Computed values

[DFT (r2SCAN)] pyrite-type RhO2: intensity reflection coefficient at 450 nm = 29 %, intensity reflection coefficient at 550 nm = 27 %, intensity reflection coefficient at 633 nm = 27 %, intensity reflection coefficient at 650 nm = 27 %
[DFT (r2SCAN)] Sr3Lu4O9 in R32, #155: in-plane (ab) electron effective mass = 0.52 m_0, effective mass of electrons along the crystallographic c axis = 0.45 m_0
[r²SCAN+rVV10 shifted to the HSE06 gap] C9H12ClN in P-1, #2: static index of refraction (electronic only) = 1.72, electronic dielectric constant = 2.95, n at 589 nm = 1.76, double refraction at long wavelengths = 0.288, birefringence (λ = 589 nm) = 0.321, νd = 26
[DFT (r2SCAN)] Ba6Pd2Ag in P-31m, #162: imaginary part of the interband dielectric function at 0.5 eV = 31, imaginary part of the interband dielectric function at 0.75 eV = 25, imaginary part of the interband dielectric function at 1 eV = 23, imaginary part of the interband dielectric function at 1.25 eV = 20, imaginary part of the interband dielectric function at 1.5 eV = 17, imaginary part of the interband dielectric function at 2 eV = 7.1
[DFT (r2SCAN)] SrY3Ir8 in R3m, #160: dNN(Ir–Ir) = 2.65 Å, closest Y–Ir contact distance = 3.10 Å, closest Sr–Ir contact distance = 3.14 Å
[DFT (r2SCAN)] Mg6PdAu in I4/mmm: closest Mg–Au contact distance = 2.78 Å, closest Mg–Pd contact distance = 2.78 Å, dNN(Mg–Mg) = 2.96 Å
[DFT (r2SCAN)] YAg2In in P63/mmc, #194: E_f = -0.4 eV atom⁻¹
[DFT (r2SCAN)] RbAgPtF6 in P312, #149: Pugh's ratio B/G = 3.46, longitudinal speed of sound = 2.59 km/s, speed of sound (transverse waves) = 1.18 km/s, average acoustic velocity = 1.33 km/s, Debye temperature = 148 K, amorphous limit of the lattice thermal conductivity = 0.38 W/mK